At the r2SCAN+rVV10 level, Zn3In3GaAl3SnSbN12 [P1] shows a mass per unit volume of 6.01 g/cm3 and a cohesive energy of the solid of 4.32 eV/atom.
According to r2SCAN+rVV10, CsAsO3 [Pbcm] has a mass per unit volume of 4.62 g/cm3, a decomposition energy ΔEd (compound minus competing phases) of 21 meV/atom and a cohesive energy of the solid of 4.17 eV/atom.
According to r2SCAN, lutetium ruthenium carbide (Lu3RuC) [P4/mmm] has a mass per unit volume of 11.17 g/cm3, a decomposition energy ΔEd (compound minus competing phases) of 47 meV/atom, a cohesive energy of the solid of 5.78 eV/atom and a DOS at EF of 0.43 per eV per atom.
At the r2SCAN level, lithium magnesium zinc nitride (Li10Mg3Zn7N10) [P-4m2] shows a mass per unit volume of 4.20 g/cm3, a decomposition energy ΔEd (compound minus competing phases) of 1 meV/atom and a cohesive energy of the solid of 3.14 eV/atom.
According to r2SCAN, Sr3BeO4 [R-3c] has a mass per unit volume of 4.79 g/cm3, a decomposition energy ΔEd (compound minus competing phases) of 5 meV/atom and a cohesive energy of the solid of 5.54 eV/atom.
According to r2SCAN+rVV10, B2S2O9 [C2] has a mass per unit volume of 2.81 g/cm3, a decomposition energy ΔEd (compound minus competing phases) of -56 meV/atom and a cohesive energy of the solid of 5.20 eV/atom.
Experiment gives ZnTi1.5O4 (alloy, spinel, Fd-3m) a density of 4.52 g/cm³ (X-ray density). According to r2SCAN, zinc titanium oxide (Zn2Ti3O8) [Pc] has a mass per unit volume of 5.01 g/cm3 and a cohesive energy of the solid of 5.82 eV/atom.
At the r2SCAN+rVV10 level, strontium tin selenide (Sr3Sn2Se5) [P-1] shows a mass per unit volume of 5.01 g/cm3, a decomposition energy ΔEd (compound minus competing phases) of 35 meV/atom and a cohesive energy of the solid of 4.22 eV/atom.
Experimentally, ThO2 (Fm-3m) has a density of 9.86 g/cm³ (298 K) and a cohesive energy of 8.022 eV per atom (heats of formation). At the r2SCAN level, fluorite thoria shows a mass per unit volume of 9.98 g/cm3 and a cohesive energy of the solid of 8.07 eV/atom.
According to r2SCANh, HgZn15Si16N32 [P1] has a mass per unit volume of 5.22 g/cm3.
According to r2SCAN+rVV10, FeNiGa6 [Pmn21] has a mass per unit volume of 7.19 g/cm3, a decomposition energy ΔEd (compound minus competing phases) of 47 meV/atom, a cohesive energy of the solid of 3.65 eV/atom and a DOS at EF of 0.22 per eV per atom.
According to r2SCAN, full-Heusler Fe2NbAl [Fm-3m] has a mass per unit volume of 7.58 g/cm3, a decomposition energy ΔEd (compound minus competing phases) of 18 meV/atom and a cohesive energy of the solid of 5.06 eV/atom.